Calculated properties

an adatom of Hf on free-standing monolayer 2H-WS2 by r²SCAN+rVV10 with spin–orbit coupling (remark: such values missed their lab check) → (1+/2+) level relative to the valence band maximum -0.56 eV, (1+/2+) level's depth below the conduction band minimum 2.27 eV, (+2/+1) charge transition level relative to the vacuum level -6.28 eV
a-InGaZnO4 (cooling rate 3 K/ps), H atom (neighbours Ga at 1.60 Å (which has 4 O); nearest O at 2.48 and 2.48 Å) at an O vacancy holding two H (charge 0; as two H on metals; the missing O was bonded to 3 Ga; nearest metals Ga at 1.6 Å, Ga at 2.1 Å, Ga at 2.8 Å, Ga at 2.9 Å and Zn at 3.3 Å) by LAK on r²SCAN geometries (remark: such values missed their lab check, which had only other elements; a learned potential made the glass; includes a lasting rearrangement of the glass) → ²H quadrupolar coupling constant (C_Q) 0.063 MHz, electric-field-gradient (EFG) asymmetry η 0.30
clean alpha-Al2O3 (0001), ordered monolayer of the alcohol C12H26O (R-OH → RO* + H*, R = dodecyl, H* on a surface anion), 2.56 molecules per nm², 1 per cell by r²SCAN+rVV10 on rev-vdW-DF2 geometries (remark: this kind of calculation missed its lab check; such changes were mostly too negative) → work function shift ΔΦ on coating (vacuum-level step, excluding band bending) 0.90 eV
F-loss channel forming IrO2⁻ in DEA to gaseous IrO2F by CCSD(T)//ωB97X-D3(BJ) (remark: not checked against measurements; some of this molecule's thresholds have a large triples correction) → 0 K thermochemical limit for the reaction 0.48 eV